First-principles data

(111) facet of MgO, hydroxylated to 13.1 bridging OH per nm², Mg atom (bonded to 3 O of the surface) of the adsorbed product of the step O-H* + O-Mg(C5H5)* → (O)2Mg* + CpH (earlier: MgCp2 binds at O-H and loses Cp as CpH), coverage 1.09 per nm²; r2SCAN ΔSCF on r2SCAN+rVV10 geometries (remark: its lab check passed, but had no case like this; its calibration, in a metal, may not carry over; the product may have lower forms); core-level Mg 2p3/2 binding energy (from the vacuum level of the adsorbate-free surface, calibrated to one measured line) 53.22 eV